First-principles data

compound; symmetry; method; bulk modulus [GPa]
Ti6N; No. 162; PET-OMat-S (machine-learned potential); 124
LuScHf2Ge8; Cm; DFT (PBEsol); 103
Nb2MgB6; No. 191; HSEsol; 268
RhCa3Sr; No. 221; PET-OMAD-S (machine-learned potential); 27
Mn3LiS4F2; No. 164; rVV10; 47
TaHfAlO6; No. 102; MACE-MPA-0+D3(BJ) (machine-learned potential); 210
NaInW2O8; P-3m1; DFT (PBEsol); 43
ZnRuTiHf; No. 139; DFT (PBEsol); 162